* TaN [P-6m2], WC-type structure, under a constant hydrostatic tension of 2 GPa, in shear on (0001) along [1-100], other stresses relaxed, stress and strain counted from the hydrostatic state: DFT (r2SCAN) distance between the Ta-N neighbours that the load stretches most (at 14% shear strain) 2.478 Å, distance between the Ta-N neighbours that the load stretches most (at 15.8% shear strain) 2.537 Å, distance between the Ta-N neighbours that the load stretches most (at 17.5% shear strain) 2.600 Å, distance between the Ta-N neighbours that the load stretches most (at 21% shear strain) 2.725 Å